First-principles data

L12 Al$_{3}$Sc, (001) biaxial strain, ε = +1.5% by PET-OMat-S (machine-learned potential) -> wavenumber of the lowest-lying optical phonon at the Brillouin zone centre (negative if imaginary) 213.9 cm^-1
SrBaHf2O6 (Cmmm), on the lattice of SrBaTi2O6 by GGA-PBE -> wavenumber of the lowest-lying optical phonon at the Brillouin zone centre (negative if imaginary) 39.16 cm^-1, mean electronic dielectric constant ε$_{∞}$ 4.538, mean long-wavelength refractive index 2.130
PtSe2, sheet, +1% uniaxial strain in its plane, at right angles to a shortest lattice vector, other dimensions held by PET-OMAD-S (machine-learned potential) -> wavenumber of the lowest-lying optical phonon at the Brillouin zone centre (negative if imaginary) 177.2 cm^-1
hexagonal S$_{2}$W (P6$_{3}$/mmc) by DFT-LDA -> wavenumber of the lowest-lying optical phonon at the Brillouin zone centre (negative if imaginary) 32.73 cm^-1
rhombohedral Al$_{2}$Ga$_{5}$O$_{12}$Y (R3) by GFN1-xTB (tight binding) -> wavenumber of the lowest-lying optical phonon at the Brillouin zone centre (negative if imaginary) 73.78 cm^-1
tetragonal ClNPb$_{2}$ (P$\bar{4}$m2) by DFT-LDA -> wavenumber of the lowest-lying optical phonon at the Brillouin zone centre (negative if imaginary) -70.65 cm^-1
AsGeSe, sheet, +1% in-plane uniaxial strain perpendicular to the shortest lattice vector by GGA-PBE -> wavenumber of the lowest-lying optical phonon at the Brillouin zone centre (negative if imaginary) 27.96 cm^-1
NbSe$_{2}$, sheet by DFT-LDA -> wavenumber of the lowest-lying optical phonon at the Brillouin zone centre (negative if imaginary) 131.7 cm^-1
orthorhombic MoSi$_{6}$W$_{2}$ (C222), (001) biaxial strain, ε = +1% by GGA-PBEsol -> wavenumber of the lowest-lying optical phonon at the Brillouin zone centre (negative if imaginary) 155.2 cm^-1
rhombohedral ordered Sc$_{0.5}$In$_{0.5}$N (R$\bar{3}$m), (10$\bar{1}$0) biaxial strain, ε = -1% by MACE-MPA-0 (machine-learned potential) -> wavenumber of the lowest-lying optical phonon at the Brillouin zone centre (negative if imaginary) 97.92 cm^-1
ScAlN2 (P-3m1), +1.5% biaxial strain in the (0001) plane by PET-OMAD-S (machine-learned potential) -> wavenumber of the lowest-lying optical phonon at the Brillouin zone centre (negative if imaginary) 119.9 cm^-1
monoclinic AlAsBiIn (Pm) by GGA-PBE -> wavenumber of the lowest-lying optical phonon at the Brillouin zone centre (negative if imaginary) 29.51 cm^-1
GaB3N2As2 (Amm2) by PET-OMat-S (machine-learned potential) -> wavenumber of the lowest-lying optical phonon at the Brillouin zone centre (negative if imaginary) -334.8 cm^-1
Sb2Se2Te (R-3m) by PET-OMat-S+D3(BJ) (machine-learned potential) -> wavenumber of the lowest-lying optical phonon at the Brillouin zone centre (negative if imaginary) 61.72 cm^-1
trigonal Al$_{2}$As$_{3}$Ga (P$\bar{3}$m1) by PET-OMat-S (machine-learned potential) -> wavenumber of the lowest-lying optical phonon at the Brillouin zone centre (negative if imaginary) 40.49 cm^-1
orthorhombic Al$_{2}$AsGaSb$_{2}$ (Imm2), at a pressure of 3 GPa by r²SCAN -> wavenumber of the lowest-lying optical phonon at the Brillouin zone centre (negative if imaginary) 65.32 cm^-1